Formula; Space group; Method; Frequency of the lowest Γ-point optical mode (negative values denote imaginary frequencies) [cm-1]
AgSe3; P4/mmm, tetragonal; PBE+D3(BJ); 21.46